Within r2SCAN, Ag₂Ca₃Ge₂ in No. 57 is found to have a ħω_p of 1.08 eV, an rms Fermi velocity ⟨v_F²⟩^(1/2) of 2.66 ×10⁵ m/s, a ρλ of 118 ×10⁻¹⁶ Ω m², a ħω_p,min of 0.79 eV, a maximum plasma frequency of 1.24 eV and a resistivity × MFP along the best axis of 90.4 ×10⁻¹⁶ Ω m².
Sn₂ZnCuBa in No. 119 was studied in r2SCAN, where its EFG tensor eigenvalue V_zz for Ba equals 2.28 ×10²¹ V/m², its quadrupole asymmetry parameter for barium equals 0.00, its Ba quadrupolar coupling constant C_Q (absolute value) equals 13.0 MHz, its highest nuclear quadrupole resonance frequency of barium equals 6.49 MHz, its EFG tensor eigenvalue V_zz for Cu equals -1.79 ×10²¹ V/m² and its quadrupole asymmetry parameter for copper equals 0.00.
Within r2SCAN, Ni₄Y₂Ge₃Sb in No. 115 is found to have a shortest Ni–Ge distance of 2.33 Å, a shortest Ni–Sb distance of 2.46 Å and a shortest Y–Ni distance of 3.07 Å.
Sn₂CaSe₃ in No. 71 was studied in r2SCAN+rVV10, where its convex hull distance ΔE_hull equals 54 meV per atom, its cohesive energy equals 3.92 eV per atom, its volumetric mass density equals 5.32 g cm⁻³ and its SOC-corrected formation energy equals -1.035 eV per atom.
Mg₃Si₂ in No. 96 was studied in r2SCAN, where its reflectance at a wavelength of 450 nm equals 65 %, its reflectance at a wavelength of 550 nm equals 64 %, its reflectance at a wavelength of 633 nm equals 61 % and its reflectance at a wavelength of 650 nm equals 61 %.
Within r2SCAN+U, VHfSc₂O₆ in No. 146 is found to have a conduction-band density-of-states effective mass of 7.0 m_0, a 300 K effective density of conduction-band states N_C of 4.7e+20 cm⁻³, an E(next same-spin CB) − E(lowest CB) of 0.04 eV, an effective hole mass of 11 m_0, a hole DOS mass m_dh of 11 m_0 and an effective DOS N_v (T = 300 K) of 9.4e+20 cm⁻³.
Within r2SCAN+U+rVV10, Ca2NiO3Br in P4/nmm is found to have a spectral position of the reflectivity minimum of 690 nm and a reflectance at the dip minimum of 9 %.
ZnMg₂Ba₅ in No. 55 was studied in r2SCAN (remark: metallic, and in good metals electrons carry most of the heat), where its Pugh ratio (K/G) equals 1.71, its longitudinal elastic wave velocity (v_l) equals 2.56 km/s, its shear wave velocity equals 1.47 km/s, its Debye-averaged speed of sound equals 1.63 km/s, its Θ_D equals 137 K and its κ_L,min equals 0.24 W m⁻¹ K⁻¹.
In2CrSnBr6 in P-1 was studied in r2SCAN+U+rVV10, where its EFG tensor eigenvalue V_zz for Sn equals -9.81 ×10²¹ V/m² and its quadrupole asymmetry parameter for tin equals 0.81.
K₂GeSeS₂ in No. 2 was studied in r2SCAN+rVV10, where its conduction-band density-of-states effective mass equals 2.0 m_0, its 300 K effective density of conduction-band states N_C equals 7.3e+19 cm⁻³, its energy distance from the lowest conduction band to the next equals 0.56 eV, its effective hole mass equals 4.0 m_0, its hole DOS mass m_dh equals 8.1 m_0 and its effective DOS N_v (T = 300 K) equals 5.7e+20 cm⁻³.
C₁₈H₁₈FNO in No. 2 was studied in r2SCAN+rVV10 shifted to the HSE06 gap, where its principal refractive index at 589 nm (40° from b) equals 1.64, its principal refractive index at 589 nm (34° from a) equals 1.80 and its principal refractive index at 589 nm (51° from b) equals 1.92.
NiK₂Br₂Cl₂ in No. 69 was studied in r2SCAN+U+rVV10, where its cell volume per atom equals 30 Å3/atom.